With HISS, we obtain for a vacant O site near the interface of orthorhombic-phase Hf0.5Zr0.5O2(100) on amorphous Al2O3 (1.9 Å into the amorphous Al2O3 from interface 2, at a site bonded to 3 Al) (remark: one site in one model; a metastable level in HSE06; not converged with the cell's size; the same calculation in HSE06 missed its lab check) a transition level above valence band of orthorhombic Hf0.5Zr0.5O2 (+1/0) of 3.72 eV. With TASK, we obtain for Hf at the Si site near the interface of orthorhombic Hf0.5Zr0.5O2(100) on a-SiO2 (2.1 Å into the amorphous SiO2 from interface 2, at a site bonded to 4 O) (remark: one site in one model; a metastable level in HSE06; includes a wider rearrangement of the stack; not converged with the cell's size; the same calculation in HSE06 missed its lab check) a transition level above valence band of orthorhombic Hf0.5Zr0.5O2 (+1/0) of 0.86 eV.